Calculated properties

[PET-OMAD-S (machine-learned potential)] titanium monoselenide (TiSe) (space group P63/mmc, No. 194), +0.5% strain applied along the [0001] axis: minimum optical phonon frequency ω_min at the Γ point (imaginary modes negative) = 175.8 cm⁻¹
[DFT (r2SCAN)] ordered Sc0.25In0.5Ga0.25N (space group C2/m, No. 12), biaxially strained by -1.5% in the (010) plane: minimum optical phonon frequency ω_min at the Γ point (imaginary modes negative) = 109.4 cm⁻¹, direction-averaged optical dielectric constant = 8.446, static refractive index n(0) averaged over directions = 2.906
[DFT (PBEsol)] zircon gadolinium vanadate: minimum optical phonon frequency ω_min at the Γ point (imaginary modes negative) = 85.50 cm⁻¹
[DFT (PBEsol)] Mn6SiGe2 (space group P-62m, No. 189): minimum optical phonon frequency ω_min at the Γ point (imaginary modes negative) = 130.4 cm⁻¹